Calculated properties

compound; space group; system; method; result
Fe3PtSeTe3; P3m1; -; PBEsol; theoretical energy band gap 0.00 eV
Cd4Te3Se; P-43m; applied [001]–[110] shear of +1.8%; LDA; electron band mass 0.04 m_e
Cd5Hg2S7 (cadmium mercury sulfide); R3m; -; Stillinger-Weber (force field); cell volume per atom 24.9 A^3/atom
Sn2GePb; P-4m2; -; vdW-DF2; frequency of the lowest Γ-point optical mode (negative values denote imaginary frequencies) 23.13 cm^-1
SnGeS2Te2; Pm; -; PBE+D3(BJ); "min. S–1NN distance 2.395 Å; maximum first-shell bond length around sulfur 2.602 Å"
Ti-Mo-Ir compound Ti2MoIr; Fm-3m; cell parameters taken from Ti2MoAl; PBEsol; "average nearest-neighbor distance 2.722 Å; average distance from the Ir site to its 8 nearest neighbors 2.722 Å"
Ge2N2O; Cmc21; (001)-plane biaxial strain: +3%; PBE; electron band mass 0.28 m_e
Hf2ZrO6 (hafnium zirconium oxide); P-3m1; at p = 10 GPa; PBE; electron band mass 0.97 m_e
Sb3GaAs4; P3m1; -; PBEsol; "lattice parameter a 4.743 Å; c-axis length 11.80 Å; D_calc 5.309 g/cm³; average nearest-neighbor distance 2.677 Å; min. As–1NN distance 2.580 Å; maximum first-shell bond length around arsenic 2.755 Å"
Ce2Al2GeSi; Imm2; -2% [001] uniaxial strain; PBE; "lattice parameter a 4.249 Å; unit cell dimension b 4.271 Å; c-axis length 14.43 Å; D_calc 5.515 g/cm³; average nearest-neighbor distance 2.670 Å; min. Al–1NN distance 2.400 Å"
WAsBr; -; sheet; PBEsol; "lattice parameter a 3.097 Å; unit cell dimension b 6.017 Å; average nearest-neighbor distance 2.583 Å; thickness t measured between outermost atomic centres 3.940 Å; min. W–1NN distance 2.561 Å; maximum first-shell bond length around tungsten 3.097 Å"
TiWRu2; P4/mmm; -; PBE; "density of states within about 0.2 eV of the Fermi energy 0.714 states/eV per atom; average v_F 4.521 10⁵ m/s"